When trigonal Ga$_2$NP (P3m1, No. 156) is calculated with PBE, the mass density is 4.744 g/cm³, the average nearest-neighbor distance ⟨d$_{NN}$⟩ is 2.090 angstrom, the length of lattice vector a is 3.554 angstrom, the unit cell dimension c is 5.902 angstrom and the average distance between each Ga atom and its closest neighbour is 2.052 angstrom.
When trigonal LiInAu$_2$B$_4$C$_4$ (P$\bar{3}$m1, No. 164) (superlattice with 2/2 periodicity) is calculated with rVV10, the mass density is 7.103 g/cm³, the average nearest-neighbor distance ⟨d$_{NN}$⟩ is 1.951 angstrom, the length of lattice vector a is 2.765 angstrom, the unit cell dimension c is 42.85 angstrom, the mean Li–neighbor distance (12 nearest neighbors) is 2.362 angstrom and the mean In–neighbor distance (12 nearest neighbors) is 2.942 angstrom.
We ran PBE on tetragonal ZrNbCN (P4/mmm, No. 123) (superlattice with 1/1 periodicity) and found that its mass density is 7.391 g/cm³, its average nearest-neighbor distance ⟨d$_{NN}$⟩ is 2.256 angstrom, its length of lattice vector a is 3.235 angstrom, its unit cell dimension c is 4.511 angstrom, its mean N–neighbor distance (6 nearest neighbors) is 2.277 angstrom and its mean C–neighbor distance (6 nearest neighbors) is 2.277 angstrom.
We ran PBE+D3(BJ) on a two-dimensional crystal of BiSbSeTe$_2$ (bilayer, one layer rotated by 180°, Te directly above Se) and found that its length of lattice vector a is 4.218 angstrom, its average nearest-neighbor distance ⟨d$_{NN}$⟩ is 2.975 angstrom, its vertical height h between the lowest and highest atoms is 18.35 angstrom and its center-to-center interlayer distance is 10.99 angstrom.
We ran PBE on monoclinic CoIrNi$_2$Cu$_4$ (Pm, No. 6) (superlattice with 1/1 periodicity) and found that its net magnetic moment μ is 0.3 μB per atom.
When a two-dimensional crystal of PtSeTe (bilayer, one layer rotated by 180°, Te directly above Se) is calculated with HSEsol, the calculated direct band gap is 0.959 eV.
When orthorhombic TaNbAsP (Imm2, No. 44) (superlattice with 1/1 periodicity) is calculated with PBEsol, the electronic density of states near the Fermi level (within about 0.4 eV) is 0.220 states/eV per atom.
When BiSb (P2/m) (1 + 1 superlattice) is calculated with PBE, the mean Bi–neighbor distance (3 nearest neighbors) is 3.063 angstrom and the mean Sb–neighbor distance (3 nearest neighbors) is 2.996 angstrom.